Hf2MnCo3 (R-3m), (0001) in-plane biaxial strain of -1.5% by HSE06 → density of states within about 0.2 eV of the Fermi level 0.413 states/eV per atom, spin polarisation near the Fermi level -10.59 %, largest spin moment on one atom 3.180 μB
SnHfMoS6 (P3m1), under 4 GPa pressure by rev-vdW-DF2 → density of states within about 0.2 eV of the Fermi level 0.206 states/eV per atom
Nb6CuAsP (P-6), (0001) in-plane biaxial strain of +2.4%, no out-of-plane cell relaxation by vdW-DF-cx → density of states within about 0.2 eV of the Fermi level 0.926 states/eV per atom
CaYSe2 (R-3m), (0001) in-plane biaxial strain of +4.5%, no out-of-plane cell relaxation by r2SCAN → density of states within about 0.2 eV of the Fermi level 0.436 states/eV per atom, mean Fermi velocity 5.522 10⁵ m/s, energy relative to the unstrained cell 42.89 meV/atom, mean in-plane stress, positive in tension 5.659 GPa
ScTiPt (P-62m) by WC → density of states within about 0.2 eV of the Fermi level 0.767 states/eV per atom
Nb4Ni (Fmmm) by PBEsol → density of states within about 0.2 eV of the Fermi level 0.981 states/eV per atom
CoNi3Ge2 (P4mm), (001) in-plane biaxial strain of +2.4% by LAK → density of states within about 0.2 eV of the Fermi level 0.737 states/eV per atom, energy relative to the unstrained cell 10.30 meV/atom, mean in-plane stress, positive in tension 5.378 GPa
Zr2CdAl (P4/mmm), in the Zr2ZnAl lattice by LDA → density of states within about 0.2 eV of the Fermi level 0.775 states/eV per atom, mean Fermi velocity 3.635 10⁵ m/s